crystal & symmetry & case & theory & surface formation energy [J/m^2] \\
\hline
Bi₂Sb₂Se₃(101̄7) surface & R3̄m & - & r2SCAN+rVV10 & 0.56 \\
Sr7Sc6TiO18 & R-3 & (40-41) surface & r2SCAN & 1.22 \\